DFT-r2SCAN predicts that YCoSi₂ in Cmcm, No. 63 (remark: not checked against measurements) has an Y s-orbital share of the PDOS at EF of 1 %, an Y-p fraction of the projected DOS at the Fermi energy of 1 %, an Y d-state weight in the summed PDOS at EF of 28 %, a Co s-orbital share of the PDOS at EF of 1 %, a Co-p fraction of the projected DOS at the Fermi energy of 3 % and a Co d-state weight in the summed PDOS at EF of 38 %.
DFT-r2SCAN predicts that D1a WNi₄ (remark: not checked against measurements) has a W s-orbital share of the PDOS at EF of 1 %, a W-p fraction of the projected DOS at the Fermi energy of 1 %, a W d-state weight in the summed PDOS at EF of 14 %, a Ni s-orbital share of the PDOS at EF of 9 %, a Ni-p fraction of the projected DOS at the Fermi energy of 4 % and a Ni d-state weight in the summed PDOS at EF of 72 %.